Calculated properties

crystal & space group & theory & net magnetization [Bohr magnetons per atom] \\
\hline
K$_2$Ca$_3$Si$_3$O$_{10}$ & C2/c & r²SCAN & 0.00 \\
low-cristobalite GaPO$_4$ & - & r²SCANh & 0.00 \\